formula  method  remark  activation barrier relative to the adsorbed reactant [eV]
dissociation of adsorbed Ru(C₂H₅) into adsorbed Ru(C₂H₄) and H on Ru(0001)  optB88-vdW//rev-vdW-DF2  the same calculation in rev-vdW-DF2 missed its lab check; the barrier may be too low, as DFT didn't follow the whole path  0.18